According to GGA-PBEsol, a V_Zn× center (site 2 of 4) in YSc₃Zn₈ [P3m1, trigonal] (36-atom cell) has a density of states within about 0.4 eV of the Fermi level of 0.827 states/eV per atom.
According to GGA-PBEsol, a Cd_Nb center (12-fold site) in Nb₃B₂ [P4/mbm, tetragonal] (1 in 18) has a substitution energy of 2.0 eV.
At the GGA-PBEsol level, the (101̄0) facet of Y₂PtAs₂ [P6₃mc, hexagonal] (14.7 Å film) shows a surface energy of 1.5 J/m².
According to Stillinger-Weber (force field), Hg₄S₃Te [Pmn2₁, orthorhombic] has a volume of 27 Å³ per atom.
At the r2SCAN+D3(BJ)-ATM level, the (010) facet of MgZnTe₂ [Pna2₁, orthorhombic] (17.7 Å film) shows an electron affinity of 3.0 eV.
According to PET-OMAD-S (machine-learned potential), a neutral Pd-on-Mg antisite in Mg2TiPd9 [P4/mmm] (48-atom cell, from the pure elements) has a defect formation energy of 1.7 eV.
At the GGA-PBEsol level, Sr₂Au₃Ga [Pmm2, orthorhombic] shows a density of states within about 0.4 eV of the Fermi level of 0.514 states/eV per atom.
According to GGA-PBEsol, the (11-20) surface of Zr3C2 [R-3m] (5.0 Å film) has a surface energy of 2.7 J/m².
According to vdW-DF3-opt1, the (001) facet of HfRhAl [Pnma, orthorhombic] (11.2 Å film) has a work function of 4.1 eV.
At the HISS level, BaPbSr₂Hf₂S₈ [Amm2, orthorhombic] (remark: doubtful: the cell and its end members may not have kept one structure) shows an energy of mixing from BaSrHfS4 and PbSrHfS4 in the Cmmm structure of -3.352 meV/atom.
According to HISS, AgSnBi [I4mm, tetragonal] has a density of states within about 0.2 eV of the Fermi level of 0.321 states/eV per atom and a mean Fermi velocity of 11.59 10⁵ m/s.
According to HSE, a Pb_Bi center in FeBi₂HfO₆ [P2₁/c, monoclinic] (1 in 8) (remark: doubtful: the result may owe much to the strain of another method's geometry) has a calculated widest gap near the Fermi level of 1.077 eV and a calculated gap between filled and empty levels of 0.721 eV.